Calculated properties

When a freestanding sheet of NbSn2S4Se2 (C2/m) (2 layers) is calculated with r2SCAN+D3(BJ), the mean nearest-neighbour distance is 2.541 Å, the height difference Δz between the highest and lowest atoms is 9.117 Å and the average spacing between neighboring layers is 5.975 Å.
We ran DFT-r2SCAN on the (10-10) surface plane of Sc-Pd-Sn compound ScPd2Sn (P6_3/mmc) (11.6 Å film) and found that its mean nearest-neighbour distance is 2.663 Å, its separation of the film's two opposite outermost atomic planes is 10.09 Å and its shortest interatomic distance is 2.599 Å.
We ran DFT-r2SCAN on the (100) surface plane of Mo-Ru-Al compound MoRuAl4 (Cmmm) (6.8 Å film) and found that its mean nearest-neighbour distance is 2.599 Å, its separation of the film's two opposite outermost atomic planes is 4.688 Å and its shortest interatomic distance is 2.486 Å.
We ran HSE06+D3 on a sheet of HfZr3S8 (R-3m) (3 layers) and found that its mean nearest-neighbour distance is 2.543 Å, its height difference Δz between the highest and lowest atoms is 15.22 Å and its average spacing between neighboring layers is 6.167 Å.